Computed values

| formula | case | theory | remark | result |
|---|---|---|---|---|
| hydroxylated w-ZnO(0001) with a bridging OH coverage of 5.6 nm⁻² | Si atom (in H8NSi3; bonded to 2 H and N, and to O of the surface; Si-N 1.80 Å, Si-surface O 1.60 Å) of reacted trisilylamine (split into H8NSi3 (on O and Zn) and H (on Zn)), coverage 0.92 per nm² | r2SCAN ΔSCF on r2SCAN+rVV10 geometries | not checked against measurements; the slab has an unscreened polarization field; other products may be lower | ΔE<sub>B</sub>(Si 2p3/2) relative to gaseous SiH<sub>3</sub>(NSi<sub>2</sub>H<sub>6</sub>) (reference Si bound to 3 H and N) -2.69 eV; initial-state effect on the Si 2p3/2 BE shift relative to the Si atom bonded to 3 H and N in SiH<sub>3</sub>(NSi<sub>2</sub>H<sub>6</sub>) vapor -1.42 eV; final-state (screening) contribution to the Si 2p3/2 core-level shift relative to Si bonded to 3 H and N in gaseous SiH<sub>3</sub>(NSi<sub>2</sub>H<sub>6</sub>) -1.27 eV |
| α-cristobalite SiO2(101) with 4.9 single silanols per nm² | O atom (in C5H5MgO3; bonded to 2 O) of the adsorbed product of the step O-Mg(C5H5)* + O3 → O-Mg(C5H5O3)* (earlier: MgCp2 binds at O-H and loses Cp as CpH), coverage 0.61 per nm² | r2SCAN+rVV10 | the product may have lower forms | length of the shortest oxygen–oxygen bond 1.42 Å; longest O–O bond length 1.48 Å; height relative to the topmost heavy atom of the surface before adsorption 2.6 Å |